DFT results

Ga6InN4As3 (R3m) ((0001) biaxial strain, ε = +0.5%) was studied in GGA-PBEsol, where its electronic DOS in a window of about ±0.4 eV centered on the Fermi energy equals 0.119 states/eV per atom, its E_strain equals 0.498 meV atom⁻¹ and its average of the two in-plane principal stresses (tension taken as positive) equals 0.915 GPa. NpH3 (P-3m1) (+3.6% biaxial strain in the (0001) plane, other dimensions held) was studied in GAM (remark: doubtful: the average over energy may be far from the value at the Fermi level itself, and can even change the other way), where its electronic DOS in a window of about ±0.4 eV centered on the Fermi energy equals 0.975 states/eV per atom.